{"compound": "CaN₆Zr₅", "space_group": "C2/m, No. 12", "system": "(010)-oriented surface, 4.9 Å film", "method": "r²SCAN", "surface energy γ [J/m^2]": 3.41}